cubic MgZr2O2N2 (F-43m) by DFT (r2SCAN) → density 4.78 g/cm³, energy above competing phases 129 meV/atom, cohesive energy 6.49 eV/atom
Sc3Ti5Ni8 (Pm-3m) by DFT (r2SCAN) → volume 14.2 Å³/atom
trigonal Pt2GaB2 (P-3m1) by DFT (r2SCAN) → energy of formation -0.20 eV/atom
orthorhombic Cs2AuBi (Cmcm) by hybrid DFT (HSE06) → calculated least direct gap 1.34 eV, calculated band gap with spin-orbit coupling 1.36 eV
monoclinic TcAu2Tl5 (P21/m) by DFT (r2SCAN) → energy of formation 0.02 eV/atom
orthorhombic AgTiNbO5 (Pnma) by DFT (r2SCAN) → energy of formation -2.54 eV/atom
Co3Ni24Ge5 (Pm-3m) by DFT (r2SCAN) → calculated band gap 0.00 eV
Ru3Ge2 (P21/m) by DFT (r2SCAN) → density 10.89 g/cm³, energy above competing phases 69 meV/atom, cohesive energy 5.48 eV/atom, states at Fermi level 0.36 per eV per atom
tetragonal Tc2ZnSi3 (P4/nmm) by DFT (r2SCAN) → volume 13.2 Å³/atom
monoclinic Zn3Sb2 (trizinc diantimonide) (C2/m), spin-paired calculation by r2SCAN+rVV10 → volume 24.4 Å³/atom
tetragonal Y4N3 (I4/mmm) by DFT (r2SCAN) → net moment 0.00 μB/atom
cubic ScMo3O6 (Ia-3) by r2SCAN+U → gain of a non-collinear order over the lowest collinear one 1.5 meV per magnetic atom, gain of a non-collinear order with the crystal held 5.3 meV per magnetic atom, gain of a non-coplanar order over the lowest flat or collinear one 0.9 meV per magnetic atom, gain of the lowest order found, collinear or not, over the try's own 1.5 meV per magnetic atom, angle between the nearest spins that lie on no one line 120 °, net moment per magnetic atom with spins free to turn 0.00 μB